Computed values

hafnium zirconium niobium nitride HfZr2NbN4 in P4/mmm, (110) surface, 4.5-Å-thick slab by PET-OMat-S (machine-learned potential) → specific surface energy 1.1 J m-2
Ba2LaRuO6 in P-1, Cs substituting for Ba, 1 in 6 by HSE06 (remark: not the ground state; doubtful) → calculated widest gap in the density of states around E_F 0.531 eV
Sr2SbAsO6 in C2/m by LAK (remark: doubtful: it includes the strain energy of another functional's geometry) → enthalpy of formation -2.2 eV per atom
FeRh2Co in I-4m2, neutral Rh vacancy (site 2 of 2), 32-atom cell by optPBE-vdW → D(E) averaged from about 0.4 eV below to about 0.4 eV above E_F 1.438 states/eV per atom, electron spin polarization in an energy window around E_F -2.77 %, total spin moment m_s of the cell 33.74 μB, largest on-site spin moment 2.562 μB